## Cr$_2$In$_2$O$_7$ (space group C2/m, monoclinic)
r2SCAN+U results
maximum magnetic moment on an individual atom: 1.50 μB
saturation magnetic polarisation J$_s$: 0.00 T
FM stabilisation energy against the most favourable competing order: -68 meV per magnetic atom

## CaCuZnMnSe4 (space group I-4)
r²SCAN results
maximum magnetic moment on an individual atom: 4.16 μB
saturation magnetic polarisation J$_s$: 0.25 T
absolute value of the spin polarization at E$_F$: 100 %
FM stabilisation energy against the most favourable competing order: 47 meV per magnetic atom

## WCrF$_7$ (space group P$\bar{1}$, triclinic)
r2SCAN+U+rVV10 results
remark: the magnetic order is undecided
maximum magnetic moment on an individual atom: 2.45 μB
saturation magnetic polarisation J$_s$: 0.41 T
FM stabilisation energy against the most favourable competing order: -2 meV per magnetic atom

## HfGdLiO$_4$ (space group P2$_1$/m, monoclinic)
r²SCAN results
maximum magnetic moment on an individual atom: 6.85 μB
saturation magnetic polarisation J$_s$: 0.00 T
FM stabilisation energy against the most favourable competing order: -2 meV per magnetic atom

## Y2Si (space group Amm2)
r²SCAN results
remark: the magnetic order is undecided
maximum magnetic moment on an individual atom: 0.17 μB
saturation magnetic polarisation J$_s$: 0.08 T
absolute value of the spin polarization at E$_F$: 23 %
FM stabilisation energy against the most favourable competing order: 0.0 meV per magnetic atom

## Z-phase NbCrN
r²SCAN results
maximum magnetic moment on an individual atom: 1.33 μB
saturation magnetic polarisation J$_s$: 0.00 T
absolute value of the spin polarization at E$_F$: 0.00 %
FM stabilisation energy against the most favourable competing order: -50 meV per magnetic atom

## NaRu2O4F2 (space group P42/mnm)
r²SCAN results
maximum magnetic moment on an individual atom: 0.91 μB
saturation magnetic polarisation J$_s$: 0.00 T
absolute value of the spin polarization at E$_F$: 0.00 %
FM stabilisation energy against the most favourable competing order: -92.1 meV per magnetic atom

## Fe$_2$Ni$_2$BaN$_4$ (space group Pm, monoclinic)
r²SCAN results
maximum magnetic moment on an individual atom: 3.24 μB
saturation magnetic polarisation J$_s$: 0.32 T
absolute value of the spin polarization at E$_F$: 24 %
FM stabilisation energy against the most favourable competing order: -119 meV per magnetic atom

## Zn$_2$RuRe$_2$P$_3$ (space group I4mm, tetragonal)
r2SCAN+rVV10 results
remark: the magnetic order is undecided
maximum magnetic moment on an individual atom: 0.44 μB
saturation magnetic polarisation J$_s$: 0.06 T
absolute value of the spin polarization at E$_F$: 31 %
FM stabilisation energy against the most favourable competing order: 0.0 meV per magnetic atom

## Zr2TaTc4C3 (space group I4/mmm)
r²SCAN results
remark: the magnetic order is undecided
maximum magnetic moment on an individual atom: 0.21 μB
saturation magnetic polarisation J$_s$: 0.03 T
absolute value of the spin polarization at E$_F$: 30 %
FM stabilisation energy against the most favourable competing order: 2.8 meV per magnetic atom

## Yb2MoN4 (space group P21/c)
r²SCAN results
maximum magnetic moment on an individual atom: 0.80 μB
saturation magnetic polarisation J$_s$: 0.00 T
FM stabilisation energy against the most favourable competing order: -1 meV per magnetic atom

## GeRuO$_4$ (space group P2$_1$/c, monoclinic)
r2SCAN+U results
maximum magnetic moment on an individual atom: 1.13 μB
saturation magnetic polarisation J$_s$: 0.00 T
FM stabilisation energy against the most favourable competing order: -112 meV per magnetic atom

## CrCu$_4$Se$_5$ (space group P$\bar{3}$m1, trigonal)
r2SCAN+rVV10 results
remark: the magnetic order is undecided
maximum magnetic moment on an individual atom: 2.90 μB
saturation magnetic polarisation J$_s$: 0.15 T
absolute value of the spin polarization at E$_F$: 10 %
FM stabilisation energy against the most favourable competing order: 0.0 meV per magnetic atom

## Zn$_3$Ni$_8$Co$_4$Mg (space group Pm$\bar{3}$m, cubic)
r²SCAN results
remark: the magnetic order is undecided
maximum magnetic moment on an individual atom: 2.04 μB
saturation magnetic polarisation J$_s$: 0.00 T
absolute value of the spin polarization at E$_F$: 0.00 %
FM stabilisation energy against the most favourable competing order: -2 meV per magnetic atom

## SnNiY$_2$Se$_6$ (space group P2$_1$/c, monoclinic)
r2SCAN+rVV10 results
maximum magnetic moment on an individual atom: 1.30 μB
saturation magnetic polarisation J$_s$: 0.00 T
FM stabilisation energy against the most favourable competing order: -27 meV per magnetic atom

## FeScAlCrTe6 (space group P-31c)
r2SCAN+rVV10 results
maximum magnetic moment on an individual atom: 3.45 μB
saturation magnetic polarisation J$_s$: 0.00 T
absolute value of the spin polarization at E$_F$: 0.00 %
FM stabilisation energy against the most favourable competing order: -34 meV per magnetic atom